DFT results

## DEZ adsorbed on the clean Re(0001) surface, coverage 0.95 per nm², reacted: split into ZnC2H5 (on Re) and C2H5 (on Re), 1 Zn-C bond opened
r2SCAN+rVV10 results
ΔEc,nl on adsorption (nonlocal dispersion term): -0.68 eV